NaGe2 [P-3m1, no. 164] by PBEsol → N(E) within ~0.2 eV of E_F 0.451 states/eV per atom, Fermi-surface average of v_F 5.110 10⁵ m/s, G_Hill 17.05 GPa, E_Hill 43.78 GPa, elastic stiffness coefficient c11 96.22 GPa, elastic stiffness coefficient c12 28.58 GPa
TiTaGe2Si2 [F222, no. 22], +1.5% shear, axes [010] and [001] by r2SCAN → N(E) within ~0.2 eV of E_F 0.270 states/eV per atom, strain-induced change in total energy 0.992 meV/atom, shear component of the stress tensor 1.399 GPa
TiVO3 [R3c, no. 161], in the unit cell of TiAlO3 by r2SCAN → N(E) within ~0.2 eV of E_F 0.546 states/eV per atom, spin polarization ratio near the Fermi energy 40.21 %, largest local spin magnetic moment μ_spin 1.225 μ_B
ordered Ta0.5Nb0.5As0.5P0.5 [Imm2, no. 44], biaxially strained by -1% in the (001) plane by PBEsol → N(E) within ~0.2 eV of E_F 0.166 states/eV per atom
Sc2Ni2Sn [P4/mbm, no. 127], +1.5% uniaxial strain parallel to [001] by PBE → N(E) within ~0.2 eV of E_F 0.726 states/eV per atom, strain-induced change in total energy 0.965 meV/atom, axial stress under uniaxial loading (tensile positive) 1.153 GPa
BaHg2P2 [I4/mmm, no. 139] by PW91 → N(E) within ~0.2 eV of E_F 0.347 states/eV per atom
WP [P-6m2] by r2SCAN → N(E) within ~0.2 eV of E_F 0.370 states/eV per atom, Fermi-surface average of v_F 6.924 10⁵ m/s
HfWN2 [P3m1, no. 156] by LDA → N(E) within ~0.2 eV of E_F 0.259 states/eV per atom, Fermi-surface average of v_F 2.235 10⁵ m/s